Calculated properties

Compound  Space group  Case  Functional  Remark  Result
cubic Mo  Im-3m, No. 229  free-standing (110) slab, 1.12 nm thick,, 5 layers of atoms, upper face decorated with ordered hydrogen adatoms at an areal density of 7.1 nm⁻²  RPBE on rescaled r2SCAN geometries  -  density of states at the Fermi level (per atom of the conductor) 0.852 states/(eV atom)
cubic Pt  Fm-3m, No. 225  free-standing wire, 0.86 nm across and running along [100],, 15 atoms per unit cell  RPBE on rescaled PBEsol geometries  -  density of states at the Fermi level 1.79 states/(eV atom)
tetragonal Mo1 Si2  I4/mmm, No. 139  free-standing (110) slab, 1.13 nm thick,, 5 layers of atoms, upper face decorated with ordered hydrogen adatoms at an areal density of 5.6 nm⁻²  DFT (r2SCAN)  -  density of states at the Fermi level (per atom of the conductor) 0.227 states/(eV atom)
cubic Al1 Ni1  Pm-3m, No. 221  randomly distributed Ni_Al substitutional defects, concentration 12% on the aluminum sublattice, 6.1 per 100 sites overall  DFT-PBEsol  -  density of states at the Fermi level 0.51 states/(eV atom)
NbAs  I41md  free-standing 0.81 nm diameter [100] nanowire, 10 atoms per repeat, as Nb5As5  PBEsol + non-self-consistent spin-orbit coupling on rescaled r2SCAN geometries  -  density of states at the Fermi level 0.246 states/(eV atom)
hexagonal Os  P6_3/mmc, No. 194  free-standing (10-10) slab, 1.19 nm thick,, 10 atomic planes, both surfaces ending in Os 0.79 Å above the adjacent plane as cut  RPBE on rescaled r2SCAN geometries  functionals differ widely on its moments  density of states at the Fermi level 0.993 states/(eV atom)
cubic Co1 Si1  P2_13, No. 198  free-standing wire, 0.42 nm across and running along [111],, 10-atom Co5Si5 repeat unit  DFT (r2SCAN)  partly reconstructed from the ideal cut; a lower magnetic state may have been missed; magnetic here, unlike the bulk, perhaps spuriously  density of states at the Fermi level 0.400 states/(eV atom)
hexagonal Nb1 Si2  P6_222, No. 180  O atoms randomly occupying interstitial sites, 12.2 defects per 100 lattice sites  r2SCAN on PBEsol geometries  -  density of states at the Fermi level 0.30 states/(eV atom)
cubic Rh  Fm-3m, No. 225  free-standing (100) slab, 1.14 nm thick,, 6 ML thick  RPBE on rescaled r2SCAN geometries  -  density of states at the Fermi level 1.43 states/(eV atom)
RhAl  Pm-3m  free-standing 3.01 nm thick (111) film, 35 atomic layers, both faces Al-terminated  PBEsol on rescaled r2SCAN geometries  -  density of states at the Fermi level 0.237 states/(eV atom)
Ag  Fm-3m  free-standing 1.55 nm diameter [100] nanowire, 45 atoms per repeat  DFT (r2SCAN)  -  density of states at the Fermi level 0.249 states/(eV atom)
orthorhombic Ir1 Si1  Pnma, No. 62  free-standing (100) slab, 1.11 nm thick,, 12 atomic layers thick, Si surface and Ir subsurface layers on each side, 1.00 Å apart before relaxation  PBEsol + non-self-consistent spin-orbit coupling on rescaled r2SCAN geometries  -  density of states at the Fermi level 0.612 states/(eV atom)
cubic Al  Fm-3m, No. 225  free-standing (111) slab, 1.15 nm thick,, 5 layers of atoms, upper face decorated with ordered fluorine adatoms at an areal density of 7.3 nm⁻²  RPBE on rescaled r2SCAN geometries  -  density of states at the Fermi level (per atom of the conductor) 0.448 states/(eV atom)
orthorhombic Pt1 Si1  Pnma, No. 62  randomly distributed Si_Pt substitutional defects, concentration 12% on the platinum sublattice, 6.0 per 100 sites overall  DFT-PBEsol  the perfect host distorts too; many defects may have changed form on relaxing  density of states at the Fermi level 0.29 states/(eV atom)
cubic W  Im-3m, No. 229  free-standing (100) slab, 0.63 nm thick,, 4 ML thick  RPBE on rescaled r2SCAN geometries  functionals differ widely on its moments  density of states at the Fermi level 1.31 states/(eV atom)
MoP  P-6m2  free-standing 0.49 nm thick (11-20) film, 3 atomic layers  RPBE on rescaled r2SCAN geometries  -  density of states at the Fermi level 0.340 states/(eV atom)
CoSi2  Fm-3m  free-standing 0.75 nm thick (110) film, 4 atomic layers, with 5 H atoms/nm² adsorbed in an ordered layer on the top face  DFT (r2SCAN)  -  density of states at the Fermi level (per atom of the conductor) 0.527 states/(eV atom)
cubic Nb  Im-3m, No. 229  free-standing (100) slab, 0.5 nm thick,, 3 ML thick  PBEsol + non-self-consistent spin-orbit coupling on rescaled r2SCAN geometries  -  density of states at the Fermi level 0.955 states/(eV atom)
cubic Al1 Li1  Fd-3m, No. 227  randomly distributed Al_Li substitutional defects, concentration 12% on the lithium sublattice, 6.2 per 100 sites overall  DFT-PBEsol  a cell changed shape, which a film might not allow  density of states at the Fermi level 0.27 states/(eV atom)
cubic Cu  Fm-3m, No. 225  free-standing (110) slab, 0.76 nm thick,, 6 layers of atoms, upper face decorated with ordered hydrogen adatoms at an areal density of 5.5 nm⁻²  PBEsol on rescaled r2SCAN geometries  -  density of states at the Fermi level (per atom of the conductor) 0.247 states/(eV atom)
cubic Al1 Ir1  Pm-3m, No. 221  free-standing wire, 0.49 nm across and running along [110],, 6-atom Al3Ir3 repeat unit  PBEsol on rescaled r2SCAN geometries  functionals differ widely on its moments; its moments gain little, and may vanish with more k-points  density of states at the Fermi level (broadened, with the Fermi level inside its gap) 0.604 states/(eV atom)
cubic Al3 Sc1  Pm-3m, No. 221  free-standing wire, 0.93 nm across and running along [111],, 28-atom Al21Sc7 repeat unit  DFT (r2SCAN)  magnetic here, unlike the bulk, perhaps spuriously; another spin state competes  density of states at the Fermi level 0.459 states/(eV atom)
Ir  Fm-3m  free-standing 0.77 nm thick (100) film, 4 atomic layers  PBEsol on rescaled r2SCAN geometries  -  density of states at the Fermi level 1.49 states/(eV atom)
hexagonal C1 W1  P-6m2, No. 187  free-standing wire, 1.54 nm across and running along [2-1-10],, 52-atom W26C26 repeat unit  RPBE on rescaled r2SCAN geometries  functionals differ widely on its moments; its moments gain little, and may vanish with more k-points  density of states at the Fermi level 0.353 states/(eV atom)
cubic Au  Fm-3m, No. 225  free-standing wire, 0.47 nm across and running along [100],, 4 atoms per unit cell  PBEsol on rescaled r2SCAN geometries  -  density of states at the Fermi level 0.657 states/(eV atom)
tetragonal Al2 Cu1  I4/mcm, No. 140  randomly distributed Al_Cu substitutional defects, concentration 19% on the copper sublattice, 6.2 per 100 sites overall  LDA on PBEsol geometries  -  density of states at the Fermi level 0.29 states/(eV atom)
cubic Ni1 Si2  Fm-3m, No. 225  free-standing (111) slab, 1.24 nm thick,, 12 atomic layers thick, Si surface and Ni subsurface layers on each side, 0.78 Å apart before relaxation  DFT (r2SCAN)  -  density of states at the Fermi level 0.296 states/(eV atom)
monoclinic Al8 Mo3  C2/m, No. 12  randomly distributed Al_Mo substitutional defects, concentration 22% on the molybdenum sublattice, 6.1 per 100 sites overall  r2SCAN on PBEsol geometries  -  density of states at the Fermi level 0.29 states/(eV atom)
tetragonal Al3 Ru2  I4/mmm, No. 139  site-exchange disorder, long-range order parameter S = 0.50, with 1 fully ordered and 0 fully disordered  DFT-PBEsol  run without spin, though such a defect may be magnetic; a cell changed shape, which a film might not allow  density of states at the Fermi level 0.50 states/(eV atom); energy above the perfect crystal 0.268 eV/atom
orthorhombic Si2 Ti1  Fddd, No. 70  random vacancies on the Ti sublattice, concentration 19% on the titanium sublattice, 6.2 per 100 sites overall  LDA on PBEsol geometries  -  density of states at the Fermi level 0.44 states/(eV atom)
trigonal N1 Ta2  P-3m1, No. 164  random vacancies on the Ta sublattice, concentration 18% on the tantalum sublattice, 12.1 per 100 sites overall  LDA on PBEsol geometries  -  density of states at the Fermi level 0.43 states/(eV atom)
hexagonal Si2 Ta1  P6_222, No. 180  randomly distributed Si_Ta substitutional defects, concentration 37% on the tantalum sublattice, 12.2 per 100 sites overall  DFT-PBEsol  the lattice partly rebuilt itself on relaxing  density of states at the Fermi level 0.32 states/(eV atom)